- bare W(110) versus amorphous Si2N2O with 1.7 NH2, 3.4 OH and 3.4 NH per nm², initial uptake of tetrakis(dimethylamido)hafnium after the inhibitor aniline (100 Pa; a full layer wherever it stays), precursor at 10 Pa: transition-state theory on rev-vdW-DF2//r2SCAN+rVV10 (no better than guessing on published processes) (remark: this method missed its lab check on sticking probabilities; first steps on ideal surfaces, not a film's selectivity; one patch of a glass that a learned potential made; the slab has a lower form; this approach missed its lab check on selectivity; uptake on W(110) is rough) log10 of the uptake rate on W(110) over that on Si2N2O (150 °C) -3.8, log10 of the uptake rate on W(110) over that on Si2N2O (250 °C) -2.6, log10 of the uptake rate on W(110) over that on Si2N2O (350 °C) -1.8